Calculated properties

Calculations on the (010) surface of TiMo (Cmmm) (4.7 Å film) with DFT-PBE yield a calculated band gap of 0.00 eV.

With DFT-PBEsol, we obtain for hexagonal NiTe(10-10) surface (3.4 Å film) a calculated band gap of 0.00 eV.